InGaB2P3Sb [Cm] was studied in r2SCAN-L, where its density of states within about 0.2 eV of the Fermi level equals 0.104 states/eV per atom.
Ta2HfW5 [Pmm2] was studied in PET-OMAD-S (machine-learned potential), where its shear modulus (Hill average) equals 94.01 GPa, its Young's modulus (Hill average) equals 249.2 GPa, its Poisson's ratio (Hill average) equals 0.325, its longitudinal speed of sound in a polycrystal equals 4.498 km/s, its transverse speed of sound in a polycrystal equals 2.290 km/s and its elastic Debye temperature equals 297.7 K.
Within GFN1-xTB (tight binding), InGa3As4 [Amm2] is found to have a highest zone-centre vibration of the computed cell of 249.2 cm⁻¹ and an energy of mixing from InAs and GaAs in the P42/mnm structure of -126.4 meV/atom.
Rh7Sn [Fm-3m] was studied in LAK (remark: doubtful), where its density of states within about 0.2 eV of the Fermi level equals 1.037 states/eV per atom.
Within DFT-r2SCAN, Mg2Y3Sc [P4/mmm] is found to have a lattice constant a of 3.724 Å, a lattice constant c of 12.23 Å, a density of 3.526 g/cm³ and a mean distance to the nearest neighbour of 3.322 Å.
Within DFT-PBEsol, FrRb2TaO4 [I-42m] (+2% biaxial strain in the (001) plane) is found to have a mean electronic relative permittivity of 2.889, a long-wavelength refractive index (mean over directions) of 1.700 and a birefringence (extraordinary less ordinary index) of 0.007.
Within HSE06+D3, AgAuN4Te2 [P-1] (-0.75% uniaxial strain along [010]) is found to have a calculated smallest direct gap of 1.156 eV, an energy relative to the unstrained cell of 0.165 meV/atom and a uniaxial stress, positive in tension of -0.094 GPa.
Within r2SCAN+D3(BJ)-ATM, Ru4Al3In9 [P1] (-1.2% biaxial strain in the (001) plane) is found to have an energy relative to the unstrained cell of 3.298 meV/atom and a mean in-plane stress, positive in tension of -2.192 GPa.
Sr2ScNbO6 [Fm-3m] was studied in DFT-PBEsol, where its Poisson's ratio (Hill average) equals 0.253, its longitudinal speed of sound in a polycrystal equals 7.516 km/s, its transverse speed of sound in a polycrystal equals 4.324 km/s and its elastic Debye temperature equals 606.7 K.
L10 NbIr ((110) plane strained biaxially by +1.6%, remaining dimensions unchanged) was studied in DFT-HSE06, where its calculated band gap equals 0.00 eV. Measurements on unstrained NbIr (phase not stated) find a band gap of 0 eV (a metal, no gap).
TlMgAlI2Br4 [C2] was studied in DFT-r2SCAN, where its lowest optical phonon at the zone centre (negative if imaginary) equals 29.90 cm⁻¹, its mean electronic relative permittivity equals 3.742 and its long-wavelength refractive index (mean over directions) equals 1.934.
NaCl-type indium monoselenide was studied in RPA@r2SCAN, where its energy relative to the R3m structure equals 113.4 meV/atom.
In2AlGa3P6 [P1] was studied in SOGGA11, where its volume equals 22.2 Å³ per atom.
CsKSb2SSe3 [P1] (-2.25% biaxial strain in the (001) plane) was studied in r2SCAN+D3(BJ)-ATM, where its calculated smallest direct gap equals 1.903 eV.
Li2CdSnS4 [I-42m] was studied in DFT-PBEsol, where its elastic Debye temperature equals 253.6 K.
Within revTPSS, Ir2Cu3Al3 [P-62m] is found to have an energy of formation of -0.39 eV per atom.
Hf3NbN4 [Pmm2] was studied in DFT-r2SCAN, where its volume equals 11.6 Å³ per atom.
Cd2Zn3SSe4 [R3m] ((11-20) plane strained biaxially by -4.5%, remaining dimensions unchanged) was studied in r2SCAN+rVV10, where its energy relative to the unstrained cell equals 48.46 meV/atom and its mean in-plane stress, positive in tension equals -7.745 GPa.
Within DFT-PBEsol, Li2TaNbO6 [P1] is found to have a transverse speed of sound in a polycrystal of 2.578 km/s and an elastic Debye temperature of 371.8 K.
La3YLu2Sb3Bi3 [Cm] was studied in DFT-PBEsol, where its longitudinal speed of sound in a polycrystal equals 3.523 km/s, its transverse speed of sound in a polycrystal equals 1.973 km/s and its elastic Debye temperature equals 207.4 K.
Mg3V2O8 [Cmce] (-0.5% biaxial strain in the (001) plane) was studied in PET-MAD-S 1.6+D3(BJ) (machine-learned potential), where its volume equals 10.8 Å³ per atom.
Within vdW-DF3-opt2, Ag4I3Cl [Pm-3m] is found to have an energy of formation of -0.42 eV per atom.
Within SCAN+rVV10, Ba3PtAu2As3 [R32] is found to have a volume of 26.4 Å³ per atom.
Within DFT-HSE06, Cu2In2B [Immm] is found to have a volume of 15.5 Å³ per atom.